DFT results

crystal; system; method; remark; result
Si dangling bond (backed by two Ge and one O) with added O near the interface of HfO2/SiO2 on Si0.75Ge0.25(001) strained to Si; 0.4 Å into the Si0.75Ge0.25 from interface 4, the lower (001) face of Si0.75Ge0.25 against SiO2; hybrid DFT (HSE06); "one site in one model; one charge is only metastable; a lower structure may be missing; this method missed its lab check"; +1/0 CTL relative to the Si₀.₇₅Ge₀.₂₅ VBM -0.03 eV
Si vacancy near the pseudomorphic Si₀.₇₅Ge₀.₂₅/Si(001) interface; 3.4 Å into the Si from interface 1, at a site bonded to 4 Si; hybrid DFT (HSE06); "one site in one model; this method missed its lab check"; "-1/-2 CTL relative to the Si₀.₇₅Ge₀.₂₅ VBM 0.61 eV; (-1/-2) charge transition level below the CBM of Si₀.₇₅Ge₀.₂₅ 0.31 eV; -1/-2 trap level above the silicon valence band edge 0.87 eV; depth of the (-1/-2) transition level below the Si conduction band edge 0.26 eV"
interstitial H near the interface of SiO₂ on Si₀.₇₅Ge₀.₂₅(001) strained to Si; 5.4 Å into the amorphous SiO2 from interface 1, bonded to 1 O at charge +1, bonded to 1 Si at charge -1; TASK; "one site in one model; a metastable level in HSE06; the same calculation in HSE06 missed its lab check"; +1/0 CTL relative to the Si₀.₇₅Ge₀.₂₅ VBM 0.25 eV